Calculated properties

RbK2VO4 (Pnma, No. 62), interstitial H (H(i)) / derived from HSE06, and from the study of a defect (r2SCAN, against HSE06's band edges) / formation energy of H⁺ at hydrogen's donor level: 2.06 eV
CaGe2O5 (P-1, No. 2), interstitial H (H(i)) / derived from HSE06, and from the study of a defect (r2SCAN, against HSE06's band edges) / formation energy of H⁺ at hydrogen's donor level: 2.07 eV
InAlO3 (R3c), interstitial H / derived from HSE06, and from a hydrogen-like model (on r2SCAN's band mass), and from the study of a defect (r2SCAN, against HSE06's band edges) / formation energy of H⁺ at hydrogen's donor level: 2.72 eV
pure-silica zeolite A (SiO2), interstitial H (H(i)) / derived from HSE06, and from the study of a defect (r2SCAN, against HSE06's band edges) / formation energy of H⁺ at hydrogen's donor level: 2.94 eV
TiSi5O12 (C2, No. 5), interstitial H (H(i)) / derived from HSE06, and from the study of a defect (r2SCAN, against HSE06's band edges) / formation energy of H⁺ at hydrogen's donor level: 2.24 eV
tetragonal Zn2TiO4, interstitial H (H(i)) / derived from HSE06, and from the study of a defect (r2SCAN, against HSE06's band edges, with one trapped carrier's self-interaction removed), and from the study of a defect (r2SCAN, against HSE06's band edges) / formation energy of H⁺ at hydrogen's donor level: 2.02 eV